Calculated properties

Compound, Symmetry, Case, Theory, Remark, Result
AgGa5Te8, "P-42m, tetragonal", -, perturbation theory (r²SCAN), -, ion-clamped dielectric constant passed to AMSET 10.0
Nb3C2, "Fddd, orthorhombic", -, r²SCAN+rVV10, -, cell volume per atom 13 Å^3/atom
NaSr2AlP3, "C2/m, monoclinic", -, BSE on r²SCAN, -, phosphorus K-edge XANES linear dichroic signal 0.14 Mb; BSE core-exciton binding energy of the first P K-edge peak -3.7 eV
wurtzite-derived Mg2SbN3, -, -, r2SCAN, -, "κph,a (300 K, r2SCAN BTE) 38.33 W m-1 K-1; lattice thermal conductivity along the b axis at 300 K (BTE, r2SCAN) 38.87 W m-1 K-1; lattice thermal conductivity along the c axis at 300 K (BTE, r2SCAN) 47.82 W m-1 K-1; Λ50 at 300 K (phonon BTE, r2SCAN) 276.3 nm; directionally averaged lattice thermal conductivity κl at 300 K for a monoisotopic composition (Peierls–Boltzmann equation, r2SCAN) 43.19 W m-1 K-1; r2SCAN BTE 4ph share of heat-carrying phonon scattering at T = 300 K 2.4 %"
Ba3CrSe5, "P63/mcm, hexagonal", (10-10) facet, r2SCAN, -, surface energy γ 0.4 J/m^2
Li2SiO3, "Cmc21, orthorhombic", "wavelength: 193, thickness: 2000, diameter: 50, bias: 3, gap: HSE06, bands: semilocal, hole mobility: 1", "HSE06, without spin-orbit coupling", with an input set by hand, theoretical photodiode Eg 7.17 eV
Ti4CN, "P21/c, monoclinic", -, r2SCAN, -, E_f -1.1 eV/atom
melilite-type Na2LiBe2F7, -, -, r2SCAN, -, magnetic moment per atom 0.0 μB/atom
MgGa2SiN4, "Pmn21, orthorhombic", -, r²SCAN+rVV10, -, bulk modulus B 196 GPa
B2 NiSi, -, -, anisotropic Eliashberg theory in r²SCAN, -, "Tc (anisotropic Eliashberg, r2SCAN, any SOC correction included) 1.1 K"
Nd3Ga5SiO14, "P3, trigonal", -, r2SCAN, -, static dielectric constant κ 21
In2Bi, "P63/mmc, hexagonal", (21-30) facet, r²SCAN+rVV10, perhaps lowered by a distortion, surface energy γ 0.5 J/m^2
Au2GeO3, "P212121, orthorhombic", -, G0W0 with spin-orbit coupling, -, theoretical band gap 2.4 eV
Nd6Zn5, "Immm, orthorhombic", -, r2SCAN, -, ρ_calc 6.83 g/cc; energy relative to the most stable decomposition products 44 meV/atom; N(EF) 1.02 per eV per atom
Mg3TeO6, "R-3, rhombohedral", -, "HSE06, with r²SCAN's spin-orbit correction", -, theoretical photodiode Eg 5.11 eV
Sc2Ti2O7, "Fd-3m, cubic", -, r²SCAN+rVV10, -, bulk modulus B 215 GPa